Computed values

According to PBE, antiperovskite Ca3PN in Pnma has a net moment of 0.0 μB per atom.
At the r2SCAN+rVV10 level, Ni5Zr3Te6 in Cm shows a net moment of 0.0 μB per atom.
According to r2SCAN, tetragonal V2ReN2 in I4/mmm has a net moment of 0.0 μB per atom.
According to r2SCAN+U, monoclinic Mo18O49 in P2/m (remark: the magnetic order is undecided) has a net moment of 0.1 μB per atom.
According to PBE, Cs2S in Pnma has a net moment of 0.0 μB per atom.
At the r2SCAN+rVV10 level, trigonal Cs2SnAs2S6 in P-3m1 shows a net moment of 0.0 μB per atom.
According to r2SCAN+U, rhombohedral MgNi2Co2O5 in R-3m has a net moment of 0.0 μB per atom.
At the r2SCAN+rVV10 level, trigonal InSeI (indium selenoiodide) in P3m1 shows a net moment of 0.0 μB per atom.
At the HSE06 level, hexagonal NaBaAs in P63/mmc shows a net moment of 0.0 μB per atom.
At the PBEsol level, Ti3Ta2N6 in I-4m2 shows a net moment of 0.0 μB per atom.
According to r2SCAN+U, orthorhombic MgMnTiO4 in Imma has a net moment of 0.0 μB per atom.
At the PBE level, NaNb2H7 in Cmcm shows a net moment of 0.0 μB per atom.
According to r2SCAN+D4, hexagonal MoTe2 (molybdenum ditelluride) in P-6m2 has a net moment of 0.0 μB per atom.
At the r2SCAN level, orthorhombic CoNiB2 in Pmc21 shows a net moment of 0.0 μB per atom.
According to HSEsol, cubic Rb3BiSe3 in P213 has a net moment of 0.0 μB per atom.
At the r2SCAN+rVV10 level, tetragonal Tl2InAlSe4 in I-42m shows a net moment of 0.0 μB per atom.